Computed values

1. Y4RhSe3 (#65): r2SCAN meta-GGA ε″ (interband, 3 eV) 7.0, ε″ (interband, 5 eV) 8.6